Calculated properties

CaBi₂SnO₆ in R3, uniaxially strained by +1% along [112̄0] / MACE-MPA-0 (machine-learned potential) / elastic strain energy 0.186 meV per atom / uniaxial stress σ (positive in tension) 0.400 GPa